At the DFT (r2SCAN) level, the Br_C defect in 4H-SiC (4H polytype, hexagonal (h) C site, charge +3) shows a Br displacement from the ideal lattice site of 0.02 Å.